DFT results

- AuNa4Tl (Fmmm, orthorhombic): r²SCAN ωp 3.78 eV, root-mean-square Fermi velocity 6.96 ×10⁵ m/s, resistivity–mean free path product (ρλ) 25.9 ×10⁻¹⁶ Ω m², lowest plasma frequency ωp 2.97 eV, highest plasma frequency ωp in any direction 4.73 eV, best-axis ρλ 18.3 ×10⁻¹⁶ Ω m²
- C4H14CdCl2N2O5S (P21, monoclinic): r2SCAN + spin-orbit coupling valence-band spin splitting 0.00 meV, spin splitting of the conduction band 0.00 meV
- LaNiP2 (I-4m2, tetragonal): r²SCAN real dielectric function ε1(633 nm) 6.5, imaginary permittivity ε″ at 633 nm 12
- La2MgFe2 (Cmmm): r²SCAN absorption cross section per unit volume of a small sphere in water from 400 to 700 nm 19 μm²/μm³, absorption cross section per unit volume of a small sphere in water from 700 to 1350 nm 5.1 μm²/μm³